r2SCAN, harmonic run on MgRhIn (P4_2/mmc, No. 131), at: M finished: lowest optical phonon at Γ (negative if imaginary) by r2SCAN = 85 cm⁻¹, highest phonon at Γ without the LO shift by r2SCAN = 297 cm⁻¹, lowest phonon among the waves that double the cell (negative if imaginary) by r2SCAN = 24 cm⁻¹, most imaginary phonon (negative, or 0 if there is none) by r2SCAN = 0 cm⁻¹, top of the phonon spectrum by r2SCAN = 306 cm⁻¹, mean phonon frequency by r2SCAN = 165 cm⁻¹